First-principles data

formula; case; method; remark; initial-state contribution to the Zn 1s binding energy shift from the average over Zn atoms in the defect-free film [eV]; initial-state Zn 1s core-level binding energy shift relative to the same atom in the defect-free structure [eV]
non-crystalline InGaZnO₄ formed by cooling at 3 kelvin per picosecond; "Zn atom (bonded to 4 O; 3.31 Å from the defect) at an O vacancy (charge +2; the missing O was bonded to 2 Ga and 1 Zn; nearest metals Ga at 1.9 Å, Zn at 1.9 Å, Ga at 2.0 Å, Zn at 3.2 Å and Zn at 3.3 Å)"; r2SCAN meta-GGA; "not checked against measurements; a learned potential made the glass; without the cell's charged background, about 0.2 eV higher per unit of positive charge; with the core hole its sign may differ"; -0.11; -0.01